Computed values

Calculations on Ge-doped monoclinic Hf₀.₅Zr₀.₅O₂ (P21/c) with 6.25% of cation sites substituted (in-plane lattice fixed to the polar phase's (111) plane at +1% biaxial strain, most stable orientation of this phase, one Hf₁₅Zr₁₅Ge₂O₆₄ special quasirandom structure) with r2SCAN (remark: not checked against measurements; the monoclinic phase is strongly distorted) yield a theoretical band gap (counting any defect levels) of 4.49 eV. Calculations on antipolar Pbca HfO₂ with a cation-site Y fraction of 6.25% and O-site vacancy fractions of 1.56% compensating plus 3.12% uncompensated (no applied stress, one SQS realization with cell contents Hf₃₀Y₂O₆₁) with PBEsol (remark: not checked against measurements) yield a theoretical band gap (counting any defect levels) of 1.23 eV. With HSE06 on r2SCAN+rVV10 geometries, we obtain for Ti-site co-substituted α-PbO₂-type TiO₂ (1 In + 1 Ta, 8-f.u. cell) (most stable configuration found, fully relaxed cell, C2 symmetry) (remark: not checked against measurements; the α-PbO2-type cell's phonons weren't tested) a theoretical band gap of 4.34 eV. Calculations on wurtzite AlN with Y on 16.7% of the cation sites, with the dopants filling adjacent basal planes in turn (stress-free, Al40Y8N48 cell) with HSE06 (remark: this method missed its lab check) yield a theoretical band gap (counting any defect levels) of 4.06 eV. With HSE06 on r2SCAN+rVV10 geometries, we obtain for titanium-doped HfO₂ in the polar Pca2_1 phase, Ti on 6.25% of cation sites (film orientation (001), -1% biaxial strain, single quasi-random Hf₃₀Ti₂O₆₄ supercell, lowest unconstrained path located for switching 32 formula units) a theoretical band gap (at the transition state) of 4.73 eV. Calculations on Sc-doped rocksalt AlN with 66.7% of the cation sites substituted (no applied stress, one SQS realization with cell contents Sc₃₂Al₁₆N₄₈) with HSE06 on r2SCAN+rVV10 geometries (remark: this method missed its lab check) yield a theoretical band gap (counting any defect levels) of 1.51 eV. Calculations on polar orthorhombic (Pca21) Hf0.5Zr0.5O2 with Y on 6.25% of the cation sites and compensating vacancies on 1.56% of the O sites ((111) film at +3% biaxial strain, one quasi-random Hf15Zr15Y2O63 cell, uniform polarization reversal with oxygen crossing the cation planes, through Pbcm) with HSE06 on r2SCAN+rVV10 geometries yield a theoretical band gap (at the transition state) of 4.94 eV. Calculations on La-doped polar orthorhombic Hf₀.₅Zr₀.₅O₂ (Pca2₁) with La on 6.25% of cation sites and charge-compensating vacancies on 1.56% of O sites (-1% biaxially strained (111) film, disorder represented by a single Hf₁₅Zr₁₅La₂O₆₃ SQS, concerted polarization flip along the tetragonal pathway) with HSE06 on r2SCAN+rVV10 geometries (remark: the tetragonal structure is distorted) yield a theoretical band gap (at the transition state) of 5.11 eV.